DFT-HSE06 run on Hf₅Al (P6̄2m, No. 189) finished: mean density of states in a window of roughly ±0.2 eV centred on E_F = 0.451 states/eV per atom
r²SCAN+rVV10 run on NbCoSe₂ (P4̄m2, No. 115), under biaxial strain of +3.6% in the (001) plane finished: mean density of states in a window of roughly ±0.2 eV centred on E_F = 0.550 states/eV per atom, average v_F = 2.371 10⁵ m/s, spin polarization near the Fermi level = -1.51 %, highest spin magnetic moment among all atomic sites = 1.491 μ_B, orbital moment of the most magnetic element = 0.053 μ_B, strain-induced change in total energy = 22.28 meV/atom